Q: What does G0W0@ωB97X-D3(BJ)//ωB97X-D3(BJ) give for gaseous SnH3(SMe) (name: trihydrido(methanethiolato)tin) (remark: not checked against measurements)?
A: The binding energy of occupied level 2 (counted from the highest, with levels of like energy grouped) is 10.5 eV, the binding energy of occupied level 3 (counted from the highest, with levels of like energy grouped) is 11.9 eV, the binding energy of occupied level 4 (counted from the highest, with levels of like energy grouped) is 12.1 eV, the binding energy of occupied level 5 (counted from the highest, with levels of like energy grouped) is 12.9 eV, the binding energy of occupied level 6 (counted from the highest, with levels of like energy grouped) is 15.1 eV and the binding energy of occupied level 7 (counted from the highest, with levels of like energy grouped) is 17.0 eV.

Q: What does G0W0@ωB97X-D3(BJ)//ωB97X-D3(BJ) give for gaseous TeH(OMe) (name: hydrido(methoxo)tellurium) (remark: not checked against measurements)?
A: The binding energy of occupied level 2 (counted from the highest, with levels of like energy grouped) is 10.6 eV, the binding energy of occupied level 3 (counted from the highest, with levels of like energy grouped) is 11.6 eV, the binding energy of occupied level 4 (counted from the highest, with levels of like energy grouped) is 12.6 eV, the binding energy of occupied level 5 (counted from the highest, with levels of like energy grouped) is 15.2 eV, the binding energy of occupied level 6 (counted from the highest, with levels of like energy grouped) is 15.7 eV and the binding energy of occupied level 7 (counted from the highest, with levels of like energy grouped) is 20.0 eV.

Q: What does G0W0@ωB97X-D3(BJ)//ωB97X-D3(BJ) give for gaseous ZnMe(NMe2) (name: (dimethylamido)(methyl)zinc) (remark: not checked against measurements)?
A: The binding energy of occupied level 2 (counted from the highest, with levels of like energy grouped) is 10.3 eV, the binding energy of occupied level 3 (counted from the highest, with levels of like energy grouped) is 11.6 eV, the binding energy of occupied level 4 (counted from the highest, with levels of like energy grouped) is 12.8 eV, the binding energy of occupied level 5 (counted from the highest, with levels of like energy grouped) is 13.5 eV, the binding energy of occupied level 6 (counted from the highest, with levels of like energy grouped) is 13.6 eV and the binding energy of occupied level 7 (counted from the highest, with levels of like energy grouped) is 14.6 eV.

Task: estimate the G0W0@ωB97X-D3(BJ)//ωB97X-D3(BJ) result for gaseous ZnEt2(SMe2) (name: (dimethyl sulfide)diethylzinc) (remark: not checked against measurements).
Answer: binding energy of occupied level 2 (counted from the highest, with levels of like energy grouped) 8.8 eV, binding energy of occupied level 3 (counted from the highest, with levels of like energy grouped) 10.6 eV, binding energy of occupied level 4 (counted from the highest, with levels of like energy grouped) 11.7 eV, binding energy of occupied level 5 (counted from the highest, with levels of like energy grouped) 11.8 eV, binding energy of occupied level 6 (counted from the highest, with levels of like energy grouped) 12.0 eV and binding energy of occupied level 7 (counted from the highest, with levels of like energy grouped) 12.1 eV

Q: What does G0W0@ωB97X-D3(BJ)//ωB97X-D3(BJ) give for gaseous SnMe(OH)3 (name: trihydroxo(methyl)tin) (remark: not checked against measurements)?
A: The binding energy of occupied level 2 (counted from the highest, with levels of like energy grouped) is 11.5 eV, the binding energy of occupied level 3 (counted from the highest, with levels of like energy grouped) is 12.5 eV, the binding energy of occupied level 4 (counted from the highest, with levels of like energy grouped) is 12.8 eV, the binding energy of occupied level 5 (counted from the highest, with levels of like energy grouped) is 14.0 eV, the binding energy of occupied level 6 (counted from the highest, with levels of like energy grouped) is 15.0 eV and the binding energy of occupied level 7 (counted from the highest, with levels of like energy grouped) is 16.5 eV.

Q: What does G0W0@ωB97X-D3(BJ)//ωB97X-D3(BJ) give for gaseous Li(OAc) (name: (acetato)lithium) (remark: not checked against measurements)?
A: The binding energy of occupied level 2 (counted from the highest, with levels of like energy grouped) is 10.6 eV, the binding energy of occupied level 3 (counted from the highest, with levels of like energy grouped) is 13.1 eV, the binding energy of occupied level 4 (counted from the highest, with levels of like energy grouped) is 13.8 eV, the binding energy of occupied level 5 (counted from the highest, with levels of like energy grouped) is 15.3 eV, the binding energy of occupied level 6 (counted from the highest, with levels of like energy grouped) is 15.5 eV and the binding energy of occupied level 7 (counted from the highest, with levels of like energy grouped) is 17.4 eV.

Q: What does G0W0@ωB97X-D3(BJ)//ωB97X-D3(BJ) give for gaseous Te(NH2)(NEtMe) (name: amido(ethylmethylamido)tellurium) (remark: not checked against measurements)?
A: The binding energy of occupied level 2 (counted from the highest, with levels of like energy grouped) is 8.7 eV, the binding energy of occupied level 3 (counted from the highest, with levels of like energy grouped) is 10.3 eV, the binding energy of occupied level 4 (counted from the highest, with levels of like energy grouped) is 11.1 eV, the binding energy of occupied level 5 (counted from the highest, with levels of like energy grouped) is 12.7 eV, the binding energy of occupied level 6 (counted from the highest, with levels of like energy grouped) is 13.2 eV and the binding energy of occupied level 7 (counted from the highest, with levels of like energy grouped) is 13.6 eV.

Task: estimate the G0W0@ωB97X-D3(BJ)//ωB97X-D3(BJ) result for gaseous AlH(NH3) (name: amminehydridoaluminium) (remark: not checked against measurements).
Answer: binding energy of occupied level 2 (counted from the highest, with levels of like energy grouped) 10.9 eV, binding energy of occupied level 3 (counted from the highest, with levels of like energy grouped) 14.4 eV, binding energy of occupied level 4 (counted from the highest, with levels of like energy grouped) 18.3 eV and binding energy of occupied level 5 (counted from the highest, with levels of like energy grouped) 29.4 eV

Task: estimate the G0W0@ωB97X-D3(BJ)//ωB97X-D3(BJ) result for gaseous GaMe2(OH) (name: hydroxodimethylgallium) (remark: not checked against measurements).
Answer: binding energy of occupied level 2 (counted from the highest, with levels of like energy grouped) 11.2 eV, binding energy of occupied level 3 (counted from the highest, with levels of like energy grouped) 13.5 eV, binding energy of occupied level 4 (counted from the highest, with levels of like energy grouped) 14.2 eV, binding energy of occupied level 5 (counted from the highest, with levels of like energy grouped) 16.2 eV, binding energy of occupied level 6 (counted from the highest, with levels of like energy grouped) 22.1 eV and binding energy of occupied level 7 (counted from the highest, with levels of like energy grouped) 22.3 eV

Q: What does G0W0@ωB97X-D3(BJ)//ωB97X-D3(BJ) give for gaseous SnCl3(hfac) (name: trichloro(hexafluoroacetylacetonato)tin) (remark: not checked against measurements)?
A: The binding energy of occupied level 2 (counted from the highest, with levels of like energy grouped) is 11.8 eV, the binding energy of occupied level 3 (counted from the highest, with levels of like energy grouped) is 12.1 eV, the binding energy of occupied level 4 (counted from the highest, with levels of like energy grouped) is 12.2 eV, the binding energy of occupied level 5 (counted from the highest, with levels of like energy grouped) is 12.4 eV, the binding energy of occupied level 6 (counted from the highest, with levels of like energy grouped) is 12.6 eV and the binding energy of occupied level 7 (counted from the highest, with levels of like energy grouped) is 13.2 eV.

Q: What does G0W0@ωB97X-D3(BJ)//ωB97X-D3(BJ) give for gaseous BeI2 (name: beryllium diiodide) (remark: not checked against measurements)?
A: The binding energy of occupied level 2 (counted from the highest, with levels of like energy grouped) is 10.8 eV, the binding energy of occupied level 3 (counted from the highest, with levels of like energy grouped) is 11.9 eV, the binding energy of occupied level 4 (counted from the highest, with levels of like energy grouped) is 12.8 eV and the binding energy of occupied level 5 (counted from the highest, with levels of like energy grouped) is 21.4 eV.

Task: estimate the G0W0@ωB97X-D3(BJ)//ωB97X-D3(BJ) result for gaseous AlMe2(StBu) (name: (tert-butanethiolato)dimethylaluminium) (remark: not checked against measurements).
Answer: binding energy of occupied level 2 (counted from the highest, with levels of like energy grouped) 9.7 eV, binding energy of occupied level 3 (counted from the highest, with levels of like energy grouped) 10.2 eV, binding energy of occupied level 4 (counted from the highest, with levels of like energy grouped) 11.2 eV, binding energy of occupied level 5 (counted from the highest, with levels of like energy grouped) 12.2 eV, binding energy of occupied level 6 (counted from the highest, with levels of like energy grouped) 12.9 eV and binding energy of occupied level 7 (counted from the highest, with levels of like energy grouped) 13.2 eV

Q: What does G0W0@ωB97X-D3(BJ)//ωB97X-D3(BJ) give for gaseous SbH2(SMe) (name: dihydrido(methanethiolato)antimony) (remark: not checked against measurements)?
A: The binding energy of occupied level 2 (counted from the highest, with levels of like energy grouped) is 9.7 eV, the binding energy of occupied level 3 (counted from the highest, with levels of like energy grouped) is 10.8 eV, the binding energy of occupied level 4 (counted from the highest, with levels of like energy grouped) is 12.3 eV, the binding energy of occupied level 5 (counted from the highest, with levels of like energy grouped) is 13.1 eV, the binding energy of occupied level 6 (counted from the highest, with levels of like energy grouped) is 15.0 eV and the binding energy of occupied level 7 (counted from the highest, with levels of like energy grouped) is 17.9 eV.

Q: What does G0W0@ωB97X-D3(BJ)//ωB97X-D3(BJ) give for gaseous GaMe2(CH2tBu) (name: dimethyl(neopentyl)gallium) (remark: not checked against measurements)?
A: The binding energy of occupied level 2 (counted from the highest, with levels of like energy grouped) is 9.7 eV, the binding energy of occupied level 3 (counted from the highest, with levels of like energy grouped) is 11.4 eV, the binding energy of occupied level 4 (counted from the highest, with levels of like energy grouped) is 11.9 eV, the binding energy of occupied level 5 (counted from the highest, with levels of like energy grouped) is 12.9 eV, the binding energy of occupied level 6 (counted from the highest, with levels of like energy grouped) is 13.2 eV and the binding energy of occupied level 7 (counted from the highest, with levels of like energy grouped) is 13.6 eV.

Task: estimate the G0W0@ωB97X-D3(BJ)//ωB97X-D3(BJ) result for gaseous SnMe3(NC4H8) (name: trimethyl(pyrrolidino)tin) (remark: not checked against measurements).
Answer: binding energy of occupied level 2 (counted from the highest, with levels of like energy grouped) 10.2 eV, binding energy of occupied level 3 (counted from the highest, with levels of like energy grouped) 10.7 eV, binding energy of occupied level 4 (counted from the highest, with levels of like energy grouped) 11.5 eV, binding energy of occupied level 5 (counted from the highest, with levels of like energy grouped) 11.9 eV, binding energy of occupied level 6 (counted from the highest, with levels of like energy grouped) 12.7 eV and binding energy of occupied level 7 (counted from the highest, with levels of like energy grouped) 13.7 eV

Q: What does G0W0@ωB97X-D3(BJ)//ωB97X-D3(BJ) give for gaseous Mg(vinyl)Cl (name: chloro(vinyl)magnesium) (remark: not checked against measurements)?
A: The binding energy of occupied level 2 (counted from the highest, with levels of like energy grouped) is 11.4 eV, the binding energy of occupied level 3 (counted from the highest, with levels of like energy grouped) is 12.6 eV, the binding energy of occupied level 4 (counted from the highest, with levels of like energy grouped) is 13.8 eV, the binding energy of occupied level 5 (counted from the highest, with levels of like energy grouped) is 15.5 eV, the binding energy of occupied level 6 (counted from the highest, with levels of like energy grouped) is 18.6 eV and the binding energy of occupied level 7 (counted from the highest, with levels of like energy grouped) is 23.9 eV.